* In₂AlGaSe₆ [R3m], uniaxially strained by +0.75% along [112̄0]: r2SCAN+D3(BJ) electron effective mass m* 0.16 m0
* Al₂SnSi₃O₁₁ [P1]: r2SCAN+D3(BJ) (remark: doubtful) orientationally averaged effective hole mass (harmonic average) 3.776 m0
* TiNi5 [C2/m]: r2SCAN density of states N(E) averaged over approximately EF ± 0.2 eV 1.017 states/eV per atom, relative total energy (Cmmm phase taken as zero) 14.41 meV per atom
* Tl₂PBi [I4̄2d], [001]–[110] shear strain: +4.5%: WC calculated band-gap energy 0.00 eV
* SrMnCl4 [P2/m], on the lattice of CaMnCl4: r2SCAN+rVV10 net spin moment 0.83 Bohr magnetons per atom
* AlVCl₄I₂ [C2/m]: r2SCAN+rVV10 E_f -1.46 eV/atom
* NiGa2O4 [Imma]: LDA+U net spin moment 0.29 Bohr magnetons per atom
* Sr2CaSnO [P4/mmm]: PBEsol arithmetic mean of the Voigt and Reuss shear moduli 40.71 GPa, VRH Young's modulus 96.84 GPa, elastic constant C11 104.8 GPa, elastic constant C12 20.11 GPa, elastic constant C13 31.29 GPa, elastic constant C33 92.88 GPa
* MgY₃Rh₃Zn₂ [Amm2]: r2SCAN density of states N(E) averaged over approximately EF ± 0.2 eV 0.501 states/eV per atom
* Hg₆S₄SeTe [P3m1]: PET-OMat-S (machine-learned potential) bulk modulus 43 GPa
* W₃Cr₃C₂N₄ [P3m1]: WC density of states N(E) averaged over approximately EF ± 0.4 eV 0.699 states/eV per atom, spin polarisation near the Fermi level 35.12 %, largest local magnetic moment (spin contribution) 2.470 μB
* Zr4ZnCdS [P-1]: HSE06 E_f -0.60 eV/atom
* cassiterite (tin dioxide): PBEsol E_f -1.77 eV/atom; vs experimental value: formation enthalpy -138.8 kcal/mol (rutile)
* PdRuF₆ [P3]: PBEsol E_f -1.46 eV/atom
* Y₂Ni₂Zn [Immm], [100]–[010] shear strain: +1.5%: PET-OMat-S (machine-learned potential) total energy per atom referenced to zero strain 0.653 meV per atom, shearing stress 0.761 GPa
* AgTeS₂ [Pmn2₁]: r2SCAN calculated band-gap energy 0.00 eV
* Zr₂MnZn [P4/mmm], at 7.5 GPa: vdW-DF3-opt2 density of states N(E) averaged over approximately EF ± 0.2 eV 0.745 states/eV per atom, average band velocity magnitude at EF 3.583 10⁵ m/s
* Bi2Al3P3S3 [Pmm2], on the lattice of In2Al3P3S3: AM05 density of states N(E) averaged over approximately EF ± 0.4 eV 0.210 states/eV per atom
* BaSn₂Te₃ [P3̄m1], uniaxially strained by +1.2% along [0001]: r2SCAN calculated band-gap energy 0.84 eV
* Mg₃Hg₃Se₄Te₂ [P3m1]: r2SCAN (remark: without LO-TO splitting) ω_max(Γ) 310 cm-1
* Pb₂ZrO₂Se₂ [I4/mmm], uniaxially strained by +3% along [110]: HSE06 electron effective mass m* 0.28 m0
* tetragonal CHN [I4mm], at 1.5 GPa: HISS calculated minimum direct band gap 9.094 eV
* ScHfGa [P4/nmm]: PET-MAD-S 1.6 (machine-learned potential) E_f -0.44 eV/atom
* LiNbRuSi [F-43m]: PET-OMat-S (machine-learned potential) arithmetic mean of the Voigt and Reuss shear moduli 93.64 GPa, VRH Young's modulus 238.4 GPa, elastic constant C11 258.2 GPa, elastic constant C12 133.3 GPa, elastic constant C44 122.9 GPa, Poisson's ratio (Hill) 0.273